Crystal & Space group & Theory & Remark & Computed band gap [eV] \\
\hline
In4Al4SbAs7 & P2221 & DFT-HSE06 & - & 1.32 \\
Y4MnS7 & Cm & r²SCAN+rVV10 & - & 1.05 \\
CaMg15Ge16AsN31 & P1 & DFT-HSE06 & - & 3.08 \\
SrBiGe(OH)Se3 & C2/m & DFT-HSE06 & - & 1.29 \\
LaPt3Ga2 & P6/mmm & DFT-r2SCAN & - & 0.00 \\
TlGa2(BO3)3 & Cc & DD-r²SCANH with spin-orbit coupling & - & 5.39 \\
DyPdSb & F-43m & r²SCANh & 4f levels left out & 0.60 \\
La2Cu2Se3S & P21 & DFT-r2SCAN & - & 1.20 \\
CuGa5Se4 & I-4 & DFT-HSE06 & - & 1.17 \\
SrY3Si8CN13 & P3 & DFT-r2SCAN & - & 3.63 \\
Mg2SnSiP4 & I-4 & DFT-r2SCAN & - & 1.97 \\
Ti4SnO10 & P-1 & DFT-HSE06 & - & 3.45 \\
Ag7Cu8GaAl16S32 & Cm & r²SCANh & - & 2.18 \\
BaIn2Te4 & Cccm & r²SCAN+rVV10 & - & 1.43 \\
Zn14InGa3O20 & P21/m & DFT-HSE06 & - & 1.62 \\
Rb2KRh2I9 & P-3m1 & vdW-DF-cx & - & 0.80 \\